First-principles data

At the RPA@r2SCAN level, CaTe (F-43m) (at 1.5 GPa) shows an enthalpy relative to the NiAs type structure of 375.2 meV/atom.